HZO (HfZrO4) [Pc], Fe replacing Hf, N↑ − N↓ equivalent to 4 μB at q = +2 and 5 μB at q = +1, higher-lying local minimum at q = +2; HISS + one-dimensional multiphonon theory with HSE06 coupling (remark: the same atoms are lower as another defect; may be a broken-symmetry spin state; the spin is unsure; the host also self-traps holes; such values missed their lab check badly, and real capture can be far faster); direct multiphonon capture cross-section at 300 K (hole capture at charge +1): 1.9e-16 cm²
IGZO (InGaZnO4) [P2/m], In vacancy defect paired with a Ga-on-Zn antisite, cation-ordered model, 6-fold O-coordinated In site, mean neighbour distance 2.19 Å, spin moment 2 μB at charge +2 and 1 μB at charge +1; HISS + one-dimensional multiphonon theory with HSE06 coupling (remark: the same atoms are lower as another defect; other routes probably dominate; such values missed their lab check badly, and real capture can be far faster); direct multiphonon capture cross-section at 300 K (electron capture at charge +2): 5.5e-19 cm²
sapphire (aluminum oxide), As replacing O, N↑ − N↓ equivalent to 0 μB at q = +3 and 1 μB at q = +2, higher-lying local minimum at q = +2; r²SCAN + one-dimensional multiphonon theory with HSE06 coupling (remark: it has rearranged away from the named sites; one charge is never the lowest (negative U); from an extrapolated curve; other routes probably dominate; depends on where the coupling is taken; such values missed their lab check badly, and real capture can be far faster); direct multiphonon capture cross-section at 300 K (electron capture at charge +3): 1.6e-18 cm²
w-aluminum nitride, N vacancy defect paired with Ge replacing Al, overall spin moment 0 μB when the defect charge is +2, 1 μB when it is +1; r²SCAN + one-dimensional multiphonon theory with HSE06 coupling (remark: from an extrapolated curve; other routes probably dominate; such values missed their lab check badly, and real capture can be far faster); direct multiphonon capture cross-section at 300 K (electron capture at charge +2): 1.8e-19 cm²
beta-silicon nitride, Si-on-N antisite paired with Mg replacing Si, N site with Si coordination number 3 and average bond distance 1.74 Å, supercell moment 0 μB for charge -1, 1 μB for charge -2, metastable atomic arrangement for charge -1; r²SCAN + one-dimensional multiphonon theory with HSE06 coupling (remark: other routes probably dominate; such values missed their lab check badly, and real capture can be far faster); direct multiphonon capture cross-section at 300 K (hole capture at charge -2): 6e-24 cm²
diamond cubic Si [Fd-3m], Ga on Si's site next to interstitial Cr, net spin 4 μB at charge +1 and 5 μB at charge 0; DD-r²SCAN + one-dimensional multiphonon theory with HSE06 coupling (remark: the carrier changes its orbital on the way; from an extrapolated curve; other routes probably dominate; such values missed their lab check badly, and real capture can be far faster); direct multiphonon capture cross-section at 300 K (hole capture at charge 0): 2.5e-16 cm²
zinc-blende boron nitride, Mg replacing B, overall spin moment 1 μB when the defect charge is 0, 0 μB when it is -1; HSE06 + one-dimensional multiphonon theory (remark: from an extrapolated curve; near or past the s-wave limit, so it only shows fast capture; such values missed their lab check badly, and real capture can be far faster); direct multiphonon capture cross-section at 300 K (hole capture at charge -1): 3.5e-13 cm²; direct multiphonon capture cross-section at 150 K (hole capture at charge -1): 7e-13 cm²; direct multiphonon capture cross-section at 450 K (hole capture at charge -1): 2.4e-13 cm²; direct multiphonon capture coefficient at 300 K (hole capture at charge -1): 4.1e-06 cm³/s; activation energy of the capture cross-section near 300 K (hole capture at charge -1): -0.03 eV
wurtzite GaN [P63mc], Al on Ga's site next to a vacancy of Ga, net spin 3 μB at charge 0 and 2 μB at charge -1; HSE06 + one-dimensional multiphonon theory (remark: the spin is unsure; other routes probably dominate; such values missed their lab check badly, and real capture can be far faster); direct multiphonon capture cross-section at 300 K (hole capture at charge -1): 1.9e-18 cm²; direct multiphonon capture cross-section at 150 K (hole capture at charge -1): 1.7e-18 cm²; direct multiphonon capture cross-section at 450 K (hole capture at charge -1): 3.5e-18 cm²; direct multiphonon capture coefficient at 300 K (hole capture at charge -1): 1.9e-11 cm³/s; activation energy of the capture cross-section near 300 K (hole capture at charge -1): 0.03 eV